Calculated properties

When In adatom on freestanding h-BN monolayer with a B vacancy, biaxially stretched by 6% is calculated with RPBE on r²SCAN+rVV10 geometries (remark: the same calculation in r2SCAN+rVV10 missed its lab check), the E_ads at the most favorable site, referenced to the isolated atom, positive for binding is 5.84 eV, the ETS (through-sheet penetration, free atom = 0) is -5.82 eV, the ΔE_min (ref. adatom on pristine sheet) is -5.91 eV and the ETS for penetration vs. adatom on the pristine sheet is -5.89 eV.

When the Cl-F complex (substitutional Cl and off-center substitutional F on two Mo sites) in Mo (space group Im-3m) (supercell of 108 sites, pair distance 2.53 Å, ideal sites 3.15 Å apart, no shared host neighbours, F with 4 neighbouring Mo) is calculated with DFT (r2SCAN) (remark: this method missed its lab check on indium's pairs in Cu and Ag; may include binding to the vacancy beside F; the interaction reaches far, so further shells and periodic images may matter), the binding energy Eb (positive values indicate an attractive interaction) is 1.172 eV.

We ran DFT (r2SCAN) on interstitial H paired with Rh substituting for Cu in Cu (space group Fm-3m) (supercell of 108 sites, pair distance 3.18 Å, 3 shared host neighbours, H with 6 neighbouring Cu) (remark: not checked against measurements) and found that its binding energy Eb (positive values indicate an attractive interaction) is -0.041 eV.

When a single P atom on suspended monolayer h-BN with a tetravacancy formed by removing one N and its three nearest neighbours, its 6 edge atoms substituted by O is calculated with rev-vdW-DF2 on r²SCAN+rVV10 geometries (remark: barely checked against measurements), the adsorption energy E_ads at the most favourable site (referenced to the free atom, positive means bound) is 0.19 eV and the relative stability vs an adatom on the pristine sheet at the deepest site (negative = more stable) is -0.03 eV.

When one N atom on free-standing monolayer h-BN with a four-atom hole (one N and its three neighbours) whose 6 rim atoms each carry one H is calculated with HSE06-D3(BJ) on r²SCAN+rVV10 geometries (remark: barely checked against measurements; a lower state that displaces an atom of the sheet isn't counted), the adsorption energy E_ads at the most favourable site (referenced to the free atom, positive means bound) is 1.58 eV, the relative energy at the most stable site, ½ N2 reference is 3.29 eV and the relative stability vs an adatom on the pristine sheet at the deepest site (negative = more stable) is -1.38 eV.

We ran RPBE on rescaled r²SCAN geometries on the substitutional Cu-Cu pair on Ru sites in Ru (space group P63/mmc) (supercell of 96 sites, pair distance 4.31 Å, ideal sites 4.27 Å apart, 3 shared host neighbours) (remark: the same calculation in r2SCAN missed its lab check on indium's pairs in Cu and Ag) and found that its binding energy Eb (positive values indicate an attractive interaction) is 0.004 eV.

We ran RPBE on rescaled r²SCAN geometries on the F-O pair (F off-centre on a vacant Si site and O off-centre on a vacant Ni site) in NiSi (space group Pnma) (MnP type structure, 96-site supercell, 2.47 Å apart, on lattice sites 2.26 Å apart, sharing no host neighbours, F beside 2 Ni, O beside 3 Si) (remark: not checked against measurements; may include binding to the vacancies beside the guests; the interaction reaches far, so further shells and periodic images may matter) and found that its binding energy Eb (positive values indicate an attractive interaction) is 0.952 eV.

When one Cd atom on free-standing monolayer 1H-WSe2 with two neighbouring empty Se columns is calculated with RPBE on r²SCAN+rVV10 geometries (remark: the same calculation in r2SCAN+rVV10 missed its lab check), the E_ads at the most favorable site, referenced to the isolated atom, positive for binding is -0.37 eV, the ETS (through-sheet penetration, free atom = 0) is 0.91 eV, the ΔE_min (ref. adatom on pristine sheet) is 0.22 eV and the ETS for penetration vs. adatom on the pristine sheet is 0.77 eV.

We ran DFT (r2SCAN) on interstitial O paired with Ti substituting for Nb in Nb (space group Im-3m) (supercell of 108 sites, pair distance 3.69 Å, 2 shared host neighbours, O with 6 neighbouring Nb) (remark: not checked against measurements) and found that its binding energy Eb (positive values indicate an attractive interaction) is 0.002 eV.

When one N atom on free-standing graphene with a four-atom hole (one C and its three neighbours) is calculated with RPBE-D3(0) on r²SCAN+rVV10 geometries (remark: barely checked against measurements), the adsorption energy E_ads at the most favourable site (referenced to the free atom, positive means bound) is 7.44 eV, the relative energy at the most stable site, ½ N2 reference is -2.41 eV and the relative stability vs an adatom on the pristine sheet at the deepest site (negative = more stable) is -6.79 eV.

When one Pb atom on free-standing monolayer 1H-MoS2 with Nb in place of one Mo is calculated with rev-vdW-DF2 on r²SCAN+rVV10 geometries (remark: the same calculation in r2SCAN+rVV10 missed its lab check), the E_ads at the most favorable site, referenced to the isolated atom, positive for binding is 2.62 eV, the ETS (through-sheet penetration, free atom = 0) is 5.22 eV, the ΔE_min (ref. adatom on pristine sheet) is -1.45 eV and the ETS for penetration vs. adatom on the pristine sheet is 6.39 eV.

We ran RPBE on r²SCAN+rVV10 geometries on single Re atom on freestanding monolayer 1H-WS2 with one W and three adjacent S atoms removed from the upper face (remark: the same calculation in r2SCAN+rVV10 missed its lab check) and found that its E_ads at the most favorable site, referenced to the isolated atom, positive for binding is 7.83 eV and its ΔE_min (ref. adatom on pristine sheet) is -7.39 eV.